Simulation summary

At the derived from HSE06 and from an estimate of the branch point (r²SCAN+rVV10) level, CaCdAsF (#129) shows a shifted charge neutrality level (CNL) above the VBM of -0.15 eV.